Compound & Space group & System & Functional & VBM depth below vacuum [eV] \\
\hline
Ca2AsH & P4/nmm & (100) surface, 10.9 Å film & GGA-PBEsol & 2.90 \\